Computed values

transition-state theory on rev-vdW-DF2//r2SCAN+rVV10 gives butanethiol adsorbed on a-Si3N4 slab terminated by NH2 (4.3 nm⁻²) and NH (4.3 nm⁻²) (in-plane cell area 1.16 nm², pressure of the gas 10 Pa) (remark: not checked against measurements; one patch of a glass that a learned potential made; the slab has a lower form) a log10 of the equilibrium site occupancy (fraction of sites) by the intact molecule at 250 °C, neglecting reactions of -7.1.

transition-state theory on HSE06-D3(BJ)//r2SCAN+rVV10 gives MoCl5 adsorbed on a full inhibitor layer of trimethoxy(propyl)silane (bound by Si(nPr)(OMe)3 + H* → SiC5H13O2* + CH4O; 2.8 per nm²) on amorphous SiO2 with 4.1×10¹⁴ OH/cm² (in-plane cell area 1.45 nm², pressure of the gas 10 Pa) (remark: not checked against measurements; one patch of a glass that a learned potential made; the slab has a lower form; with estimated vibrations) a log10 of the equilibrium site occupancy (fraction of sites) by the intact molecule at 400 °C, neglecting reactions of -8.9.